1. beta-Si3N4, Au replacing Si, charge +1, spin 1, about C1 symmetry, nucleus: Au with 4 N at 1.94 to 2.14 Å, part of the defect, 1.94 Å from the atom with the most spin: PBEsol on HSE06 geometries spin-up minus spin-down electron count in the atom's Voronoi cell 0.352 electrons
2. diamond cubic Si (Fd-3m), vacancy of Si next to interstitial H, charge 0, spin 1/2, about Cs symmetry, nucleus: Si with 4 Si at 2.36 Å, 3.8 Å from the atom with the most spin: r2SCAN on HSE06 geometries spin-up minus spin-down electron count in the atom's Voronoi cell 0.037 electrons
3. 4H-SiC (P6_3mc), complex of O in an interstitial position and a missing Si atom, 4H polytype, charge +1, spin 1/2, on the hexagonal site of Si, about Cs symmetry, nucleus: C with 4 Si at 1.88 to 1.89 Å, 2.88 Å from the atom with the most spin, mean of 2 alike: r2SCAN on HSE06 geometries (remark: a lower, rearranged state exists) spin-up minus spin-down electron count in the atom's Voronoi cell 0.040 electrons
4. monoclinic HfO2 (P21/c), interstitial Mo, charge +2, spin 1, about Ci symmetry, nucleus: Hf with 7 O at 2.03 to 2.25 Å, 3.3 Å from the atom with the most spin, mean of 2 alike: PBEsol on HSE06 geometries (remark: the ground state is unsure) spin-up minus spin-down electron count in the atom's Voronoi cell 0.002 electrons
5. α-quartz SiO2 (P3_221), Ge replacing Si, charge -1, spin 1/2, about C1 symmetry, nucleus: Si with 4 O at 1.60 to 1.64 Å, 2.97 Å from the atom with the most spin: PBEsol on HSE06 geometries (remark: a lower, rearranged state exists) spin-up minus spin-down electron count in the atom's Voronoi cell 0.006 electrons